| crystal | space group | system | theory | bulk elastic modulus [GPa] | experimental value |
|---|---|---|---|---|---|
| BaPr2NiO5 | Immm | - | r2SCAN | 129 | - |
| L12 NbRu3 | - | - | PBE | 269 | - |
| BaPdIn2 | Cmcm | - | r2SCAN | 45 | - |
| GdAgZnP2 | P3m1 | - | r2SCAN | 88 | - |
| ScBC | P-6m2 | - | r2SCAN | 232 | - |
| RhPd2Pt2Zn5 | R-3m | NM calculation | r2SCAN | 183 | - |
| pyrite-type silicon diphosphide | - | NM calculation | PBE | 110 | SiP2 (phase not stated): bulk modulus 128.4 GPa (298 K) |
| Zr3Sb | Pm-3n | - | PBE | 105 | - |
| Nb5Ga13 | Cmmm | - | PBE | 124 | - |
| delafossite LaCuO2 | R-3m | - | r2SCAN+rVV10 | 111 | bulk modulus 154 GPa (delafossite, rhombohedral, powder, high-pressure XRD) |
| TaWC | P3m1 | - | r2SCAN | 300 | - |
| Th2NiC2 | I4/mmm | - | r2SCAN | 138 | - |